DFT results

Compound  Symmetry  Case  Theory  Result
tetragonal PdAuZn  I4mm  -  HSE06  single-crystal elastic constant C13 132.4 GPa; single-crystal elastic constant C33 160.8 GPa; single-crystal elastic constant C44 69.19 GPa; νH 0.397; longitudinal wave speed cL in a polycrystal 3.696 km/s; transverse elastic wave velocity in the polycrystal 1.525 km/s
tetragonal AgTlS  P4/nmm  -  vdW-DF2  single-crystal elastic constant C13 24.06 GPa; single-crystal elastic constant C33 27.01 GPa; single-crystal elastic constant C44 1.00 GPa; νH 0.431
rhombohedral Li₄BaBi₂  R-3m  -  PBEsol  single-crystal elastic constant C13 9.22 GPa; single-crystal elastic constant C33 60.50 GPa; single-crystal elastic constant C44 15.66 GPa; νH 0.195; longitudinal wave speed cL in a polycrystal 3.215 km/s; transverse elastic wave velocity in the polycrystal 1.980 km/s
trigonal Ba₂CdH₆  P-3m1  -  PBEsol  single-crystal elastic constant C13 23.61 GPa; single-crystal elastic constant C33 81.41 GPa; single-crystal elastic constant C44 33.22 GPa; νH 0.212; longitudinal wave speed cL in a polycrystal 4.077 km/s; transverse elastic wave velocity in the polycrystal 2.463 km/s
tetragonal HfAlC₂  P4/mmm  -  HSE06  single-crystal elastic constant C13 105.4 GPa; single-crystal elastic constant C33 335.5 GPa; single-crystal elastic constant C44 73.65 GPa; νH 0.283; longitudinal wave speed cL in a polycrystal 6.357 km/s; transverse elastic wave velocity in the polycrystal 3.499 km/s
tetragonal ScAg₂GaS₄  I-4  -  HSE12s  single-crystal elastic constant C13 54.01 GPa; single-crystal elastic constant C33 76.03 GPa; single-crystal elastic constant C44 20.19 GPa; νH 0.379; longitudinal wave speed cL in a polycrystal 4.439 km/s; transverse elastic wave velocity in the polycrystal 1.960 km/s
tetragonal Li₄ZrS₄  I-42m  -  PBEsol  single-crystal elastic constant C13 18.00 GPa; single-crystal elastic constant C33 29.58 GPa; single-crystal elastic constant C44 10.72 GPa; νH 0.284; longitudinal wave speed cL in a polycrystal 4.554 km/s; transverse elastic wave velocity in the polycrystal 2.500 km/s
tetragonal Zn₅Tl₂S₈  I-4m2  -  PBEsol  single-crystal elastic constant C13 44.80 GPa; single-crystal elastic constant C33 76.75 GPa; single-crystal elastic constant C44 34.95 GPa; νH 0.301; longitudinal wave speed cL in a polycrystal 4.183 km/s; transverse elastic wave velocity in the polycrystal 2.233 km/s
Ti2RuZn  P4/mmm  -  PBEsol  single-crystal elastic constant C13 128.5 GPa; single-crystal elastic constant C33 202.7 GPa; single-crystal elastic constant C44 85.92 GPa; unscreened plasma energy averaged over polarisation directions 3.139 eV; Drude ħω_p (ab-plane component) 3.045 eV; intraband plasma frequency ωp (E ∥ c) 3.318 eV
trigonal MgPb₂SSe₂  P-3m1  -  PBEsol  single-crystal elastic constant C13 45.18 GPa; single-crystal elastic constant C33 91.85 GPa; single-crystal elastic constant C44 41.64 GPa; νH 0.283; longitudinal wave speed cL in a polycrystal 3.768 km/s; transverse elastic wave velocity in the polycrystal 2.073 km/s
tetragonal ordered In₀.₂Al₀.₈P  I-4m2  -  PBEsol  single-crystal elastic constant C13 63.76 GPa; single-crystal elastic constant C33 118.9 GPa; single-crystal elastic constant C44 54.90 GPa; νH 0.282; hardness (Vickers, empirical estimate) 6.387 GPa; longitudinal wave speed cL in a polycrystal 6.885 km/s
tetragonal NbPd₂Al  P4/mmm  -  PBEsol  single-crystal elastic constant C13 166.7 GPa; single-crystal elastic constant C33 259.3 GPa; single-crystal elastic constant C44 119.2 GPa; νH 0.318; longitudinal wave speed cL in a polycrystal 5.702 km/s; transverse elastic wave velocity in the polycrystal 2.945 km/s
tetragonal RuPdZn₂  P4/mmm  -  PBEsol  single-crystal elastic constant C13 174.4 GPa; single-crystal elastic constant C33 223.9 GPa; single-crystal elastic constant C44 115.4 GPa; unscreened plasma energy averaged over polarisation directions 5.233 eV; Drude ħω_p (ab-plane component) 5.455 eV; intraband plasma frequency ωp (E ∥ c) 4.760 eV
rhombohedral Sc₂SnP  R-3m  -  HSE06  single-crystal elastic constant C13 56.00 GPa; single-crystal elastic constant C33 152.2 GPa; single-crystal elastic constant C44 49.01 GPa; νH 0.269; longitudinal wave speed cL in a polycrystal 5.541 km/s; transverse elastic wave velocity in the polycrystal 3.116 km/s
tetragonal Ba₂Lu₂O₅  P4/mmm  -  PBEsol  single-crystal elastic constant C13 62.89 GPa; single-crystal elastic constant C33 131.6 GPa; single-crystal elastic constant C44 40.04 GPa; νH 0.387
tetragonal ordered In₀.₄Ga₀.₆N  I-4m2  -  PBEsol  single-crystal elastic constant C13 133.6 GPa; single-crystal elastic constant C33 229.4 GPa; single-crystal elastic constant C44 109.5 GPa; νH 0.294; hardness (Vickers, empirical estimate) 11.82 GPa; longitudinal wave speed cL in a polycrystal 6.402 km/s
tetragonal YAu₂  I4/mmm  in the unit cell of HfAu₂  PBEsol  single-crystal elastic constant C13 158.4 GPa; single-crystal elastic constant C33 355.8 GPa; single-crystal elastic constant C44 73.62 GPa; νH 0.363
tetragonal VZnGa₂  P4/mmm  -  HSE06  single-crystal elastic constant C13 59.04 GPa; single-crystal elastic constant C33 192.1 GPa; single-crystal elastic constant C44 57.58 GPa; largest local magnetic moment (spin contribution) 1.814 μ_B; νH 0.235; longitudinal wave speed cL in a polycrystal 4.988 km/s
trigonal InGa₃Al₂P₆  P3m1  -  PBEsol  single-crystal elastic constant C13 39.61 GPa; single-crystal elastic constant C33 175.4 GPa; single-crystal elastic constant C44 36.32 GPa; νH 0.267; hardness (Vickers, empirical estimate) 6.775 GPa; longitudinal wave speed cL in a polycrystal 6.173 km/s
tetragonal CoPt₈  I4/mmm  -  PBEsol  single-crystal elastic constant C13 234.0 GPa; single-crystal elastic constant C33 369.9 GPa; single-crystal elastic constant C44 119.7 GPa; largest local magnetic moment (spin contribution) 2.112 μ_B; νH 0.346; longitudinal wave speed cL in a polycrystal 4.462 km/s
Cd2Mg2SeTe3  R3m  -  PBEsol  single-crystal elastic constant C13 27.50 GPa; single-crystal elastic constant C33 64.89 GPa; single-crystal elastic constant C44 11.33 GPa; νH 0.351; longitudinal wave speed cL in a polycrystal 3.491 km/s; transverse elastic wave velocity in the polycrystal 1.672 km/s
hexagonal ScCd₂  P6/mmm  -  LDA  single-crystal elastic constant C13 46.58 GPa; single-crystal elastic constant C33 112.6 GPa; single-crystal elastic constant C44 32.06 GPa; νH 0.284; longitudinal wave speed cL in a polycrystal 4.285 km/s; transverse elastic wave velocity in the polycrystal 2.353 km/s
YIn2GaN4  P3m1  -  PBEsol  single-crystal elastic constant C13 94.32 GPa; single-crystal elastic constant C33 228.3 GPa; single-crystal elastic constant C44 27.73 GPa; νH 0.356; longitudinal wave speed cL in a polycrystal 5.592 km/s; transverse elastic wave velocity in the polycrystal 2.643 km/s
HgSnSe2  P4/mmm  -  HSE06  single-crystal elastic constant C13 35.41 GPa; single-crystal elastic constant C33 112.5 GPa; single-crystal elastic constant C44 17.53 GPa; νH 0.324; longitudinal wave speed cL in a polycrystal 3.395 km/s; transverse elastic wave velocity in the polycrystal 1.733 km/s